Computed values

formula	case	method	remark	isotropic hyperfine parameter a(⁶⁹Ga) [MHz]	b(⁶⁹Ga) (axial hf term, A∥ = a + 2b) [MHz]
wurtzite GaN	F(N) defect, charge +1, spin 1/2, about Cs symmetry, nucleus: Ga with 4 N at 1.94 to 1.95 Å, 3.13 Å from the atom with the most spin, mean of 2 alike	r²SCAN on HSE06 geometries	this charge is never the stable one; the isotropic part lacks core polarization; in a test radical the isotropic part was over 25% off the all-electron value	75.5	3.11